{"compound": "Mg2Cd2TeSe3", "space_group": "Fmm2", "method": "PET-OMAD-S (machine-learned potential)", "E − E(C2 ordering) [meV atom⁻¹]": 0.324}
{"compound": "Cd3ZnTe2Se2", "space_group": "Fmm2", "system": "P1 order with 67% unlike pairs", "method": "PET-OMAD-S (machine-learned potential)", "E − E(C2 ordering) [meV atom⁻¹]": 6.080}
{"compound": "ordered HfTe0.25Se0.75", "space_group": "Cc, no. 9", "system": "38% unlike-species pairs, Cc ordering", "method": "PET-MAD-S 1.6 (machine-learned potential)", "E − E(C2 ordering) [meV atom⁻¹]": -7.815}
{"compound": "ordered Hg0.2Zn0.4Cd0.4S0.2Te0.8", "space_group": "P1, no. 1", "system": "50% unlike-species pairs, P1 ordering", "method": "LC-ωPBE", "remark": "doubtful: it includes the strain energy of another functional's geometry", "E − E(C2 ordering) [meV atom⁻¹]": 12.52}
{"compound": "ordered CdSiP0.5As1.5", "space_group": "P1, no. 1", "system": "58% unlike-species pairs, P1 ordering", "method": "GAM", "remark": "doubtful: it includes the strain energy of another functional's geometry", "E − E(C2 ordering) [meV atom⁻¹]": 110.7}
{"compound": "ordered ZnSiP0.5SbAs0.5", "space_group": "P1, no. 1", "system": "67% unlike-species pairs, P1 ordering", "method": "HSE06", "E − E(C2 ordering) [meV atom⁻¹]": -24.65}
{"compound": "SrAu2GeS2Se2", "space_group": "P21212, no. 18", "system": "54% unlike-species pairs, P21212 ordering", "method": "HSE06", "remark": "doubtful: the cells may differ in a second way, such as a distortion that only some of them made, so their differences needn't come from the stated change", "E − E(C2 ordering) [meV atom⁻¹]": -2.374}
{"compound": "Li2PbSnS2Se2", "space_group": "P-42m", "system": "P2 order with 67% unlike pairs", "method": "r2SCAN+rVV10", "remark": "doubtful: it includes the strain energy of another functional's geometry", "E − E(C2 ordering) [meV atom⁻¹]": 8.174}
{"compound": "SrMoWS6", "space_group": "C2/m, no. 12", "method": "GGA-PBEsol", "E − E(C2 ordering) [meV atom⁻¹]": 1.760}
{"compound": "ZrTiN2", "space_group": "Cm", "method": "LDA", "remark": "doubtful: it includes the strain energy of another functional's geometry", "E − E(C2 ordering) [meV atom⁻¹]": -8.969}
{"compound": "KAlSeS", "space_group": "P-1, no. 2", "system": "43% unlike-species pairs, P-1 ordering", "method": "SCAN", "remark": "doubtful: it includes the strain energy of another functional's geometry", "E − E(C2 ordering) [meV atom⁻¹]": -0.796}
{"compound": "ordered Ga0.5Al0.5P0.25Sb0.75", "space_group": "P1, no. 1", "system": "50% unlike-species pairs, P1 ordering", "method": "HSE06", "E − E(C2 ordering) [meV atom⁻¹]": 0.000}
{"compound": "Sr3PbCu2O6", "space_group": "P-1, no. 2", "system": "39% unlike-species pairs, P-1 ordering", "method": "r²SCAN", "E − E(C2 ordering) [meV atom⁻¹]": 10.68}
{"compound": "ordered CdGeP0.5As0.5Bi", "space_group": "P1, no. 1", "system": "67% unlike-species pairs, P1 ordering", "method": "GGA-PBEsol", "E − E(C2 ordering) [meV atom⁻¹]": -29.39}
{"compound": "ordered AgGaS0.5Se1.5", "space_group": "P1, no. 1", "system": "67% unlike-species pairs, P1 ordering", "method": "PET-OMat-S (machine-learned potential)", "E − E(C2 ordering) [meV atom⁻¹]": -0.102}
{"compound": "CoAlCl6", "space_group": "C2/c", "method": "r2SCAN+rVV10", "E − E(C2 ordering) [meV atom⁻¹]": 1.605}
{"compound": "SrYLuF8", "space_group": "C2/c", "method": "HSE06", "E − E(C2 ordering) [meV atom⁻¹]": -0.211}